DFT results

[r2SCAN meta-GGA] BaSn₃ (P6₃/mmc): spectral bandwidth of optical hyperbolicity = 0.55 eV, chroma C* = 4, lightness L* = 81, red–green coordinate a* = 4, CIELAB b* = -2, minimum plasma energy over polarizations = 2.67 eV
[r²SCAN+rVV10] CaPbSb2Br4 (P21/m): effective mass of electrons = 0.27 m_e
[r2SCAN meta-GGA] Ba₂Ca₂As (C2/m): theoretical band gap Eg = 0.00 eV
[r2SCAN meta-GGA] Pd3Ga (Pm-3m), wavelength: 633, thickness: 10: minimum plasma energy over polarizations = 5.35 eV, reflectance at 633 nm = 62 %, −Re(ε)/Im(ε) at a wavelength of 633 nm = 0.00, lightness L* = 84, red–green coordinate a* = -3, CIELAB b* = 1
[at 0 K, PBEsol] PbHfO₃ (R3c): largest clamped electro-optic coefficient = 12.82 pm/V, maximum clamped electro-optic figure of merit n³r = 189.9 pm/V, maximum ratio of clamped n³r to the dielectric constant in the field direction = 3.77 pm/V
[r2SCAN meta-GGA] ordered Hf₀.₅Zr₀.₅N (R3̄m): magnetization M = 0.00 μB per atom
[DFT (PBEsol)] PtB (P3̄m1): electron-phonon-coupling-weighted log-average phonon energy = 12.3 meV, λ⟨ω²⟩ = 117 meV²
[r2SCAN meta-GGA] TiNi3-type ThPd3 (P63/mmc): degree of current spin polarization (negative when minority-spin dominated) = 0.0 %, minimum plasma frequency over all directions = 3.07 eV, highest Drude plasma frequency along any direction = 3.12 eV, product of bulk resistivity and electron mean free path = 33.1 10⁻¹⁶ Ω m², minimum ρλ over the transport axes = 30.3 10⁻¹⁶ Ω m², ρλ along the worst axis = 34.6 10⁻¹⁶ Ω m²
[r2SCAN meta-GGA] BaAuTlPb₂ (I4mm): ΔEf = -0.47 eV atom⁻¹
[r²SCAN, of the electrons alone, at long wavelengths] KAu(IO3)4 (C2): optical refractive index = 2.003, birefringence Δn = 0.308
[DFT (PBE)] Ba2PtP2 (Cmc21): theoretical density = 6.58 g/cc, signed distance to the hull of all other phases (positive above) = 58 meV atom⁻¹, atomisation energy per atom = 4.29 eV atom⁻¹
[r²SCAN+rVV10] PbCeThO₆ (Imm2): magnetization M = 0.00 μB per atom